Simulation summary

scalar-relativistic CCSD(T) predicts that an isolated pair of neutral P and Ar atoms (lowest electronic state found, relative to the separate atoms) (remark: not checked against measurements) has a V(r = 1 Å) of 82.99 eV, a V(r = 1.1 Å) of 54.42 eV, a V(r = 1.2 Å) of 35.58 eV, a V(r = 1.3 Å) of 23.47 eV, a V(r = 1.4 Å) of 15.73 eV and a V(r = 1.5 Å) of 10.77 eV.